Simulation summary

When GaCoNdH (space group #129) is calculated with r2SCAN, the lowest E_f (antisite pair) is 1.07 eV.

We ran r2SCAN+rVV10 on Hg24Cd7CoSe32 (space group Cm) and found that its V/N is 28.6 Å^3/atom.

When P_i in Ni2Fe7 (space group #164) is calculated with r2SCAN (remark: with the framework broken), the E_b of one added P atom is -2.06 eV.

When a dilute Cu impurity in Ir3Si2 (space group #164) is calculated with r2SCAN, the E_sol(Cu) is 0.75 eV, the enthalpy of dissolution per Cu atom at saturation is 0.75 eV, the lattice volume change per dissolved copper atom is -0.5 Å^3 and the ΔH_sol(saturation) − ΔH_sol(elemental reference) is 0.00 eV.

We ran r2SCAN on TiZr3Ba4O12 (100) (space group #107) and found that its adsorption energy E_ads of NH3 on a surface metal or metalloid cation is -1.05 eV.

We ran r2SCAN on PdCu8B8C31N32 (space group #1) and found that its density is 2.02 g/cc, its formation energy ΔE_cp relative to the most competing phases is 542 meV/atom and its cohesive energy is 5.67 eV atom⁻¹.

We ran r2SCAN on the (101) surface of TaBO4 (space group I41/amd) and found that its ΔE_H* (anion site) is 0.89 eV.

When Ti2CaO5 (space group #59) is calculated with r2SCAN, the V/N is 12.8 Å^3/atom.